Calculated properties

tetragonal Co-In compound CoIn6 (space group #123), neutral In vacancy defect (VIn) (site 3 of 3), 28-atom simulation cell / DFT-HSE06 / electronic DOS in a window of about ±0.4 eV centered on the Fermi energy: 0.441 states/eV per atom
orthorhombic SrPd2SnAs (strontium palladium tin arsenide) (space group #67) / DFT-r2SCAN / electronic DOS in a window of about ±0.4 eV centered on the Fermi energy: 0.467 states/eV per atom